1. triclinic Ge7Si5 (P1), neutral vacancy on the Ge sublattice (VGe) (next to 2 Ge and 2 Si), 36-atom cell, Ge-rich: SevenNet-0 (machine-learned potential) ΔEf 1.8 eV
2. A15 Ta3Sb, Pb-on-Sb substitution (PbSb), 1 in 8: PBE electronic DOS in a window of about ±0.4 eV centered on the Fermi energy 0.510 states/eV per atom
3. monoclinic HfSi3O8 (C2/m), neutral Hf-on-Si antisite defect (HfSi) (site 1 of 2), 24-atom cell: PBEsol theoretical largest eigenvalue gap in the neighborhood of the Fermi level 4.197 eV, theoretical ε(lowest unoccupied) − ε(highest occupied) 4.197 eV
4. trigonal ordered CuTe0.5Se0.5 (P3m1): LDA lattice parameter a 3.947 Å, cell length c 17.97 Å
5. trigonal GeSi5(11-20) surface (P3m1), 5.8 Å film, hydrogen-capped: PBEsol centre-to-centre vertical distance between the film's highest and lowest atoms other than hydrogen 3.907 Å, minimum interatomic distance excluding H atoms 2.341 Å
6. ThBi2 (P4/nmm), (100) surface, 6.8 Å film: r2SCAN theoretical bandgap energy 0.0 eV
7. orthorhombic HfTe5 (Cmcm), atomically thin sheet, 2 layers: PBE+D3(BJ) workfunction 4.4 eV
8. B2NP (R3m), (11-20) surface, 8.7 Å film: PBE average distance from each atom to its closest neighbor 1.638 Å, z_max − z_min of the slab's atomic positions 8.145 Å, shortest nearest-neighbor distance 1.487 Å
9. rhombohedral Hf3TiC2N2 (R3m): rev-vdW-DF2 electronic DOS in a window of about ±0.4 eV centered on the Fermi energy 0.259 states/eV per atom
10. monoclinic GeSiN2O (Cc): LDA theoretical bandgap energy 3.6 eV
11. ThNi, (100)-oriented film, about 14 Å thick, with Zr for the outermost Th: LDA theoretical bandgap energy 0.0 eV
12. Al4Ga2Se3S3, atomically thin sheet: HSEsol (remark: doubtful: it includes the strain energy of another functional's geometry) mixing energy relative to isostructural Ga2SeS and Al2SeS sheets 0.692 meV/atom
13. alpha-Pt2Si(1 0 1) surface, 6.6 Å film: rev-vdW-DF2 electronic DOS in a window of about ±0.2 eV centered on the Fermi energy 0.230 states/eV per atom
14. monoclinic Ag4PdCuSn2 (Pm): WC electronic DOS in a window of about ±0.4 eV centered on the Fermi energy 0.304 states/eV per atom
15. orthorhombic Zr3WRu2Si3 (Amm2), Hf-on-Zr substitution (HfZr) (site 1 of 2), 16.7% Hf: PBE electronic DOS in a window of about ±0.4 eV centered on the Fermi energy 0.378 states/eV per atom
16. rhombohedral AgInTe2 (R-3m), neutral Te-on-Ag antisite defect (TeAg), 28-atom cell, from the pure elements: r2SCAN ΔEf 0.5 eV